Simulation summary

1. orthorhombic NiZn₂ (Cmmm): r²SCAN, at 300 K with vibrations volume at 300 K with vibrations by r2SCAN 12.46 Å³ per atom
2. tetragonal BaGeLi₂S₄ (I4̄2m): r²SCAN density 3.23 g/cm³, energy above competing phases -23 meV/atom, cohesive energy 4.07 eV/atom; vs expt.: density = 3.303 g/cm³ (tetragonal, calculated from X-ray cell)